Calculations on Ra2Ca2Bi2O (I4/mmm) with r²SCAN with spin-orbit coupling yield an E$_{inv}$ (r2SCAN, negative for inverted bands) of 0.16 eV.